Simulation summary

formula, case, theory, remark, quadrupole coupling C_Q of ¹⁷O [MHz]
amorphous InGaZnO4 (cooled at 270 K/ps), "O atom (bonded to 3 In and 1 Ga; 2.78 Å from the defect) at interstitial H (charge -1; as H on metal; nearest metals Zn at 1.7 Å, In at 1.9 Å, Zn at 2.6 Å, Ga at 2.8 Å and Ga at 3.0 Å)", HSE06 on r²SCAN geometries, such values missed their lab check; a learned potential made the glass; usually not the lowest form at this charge, -2.97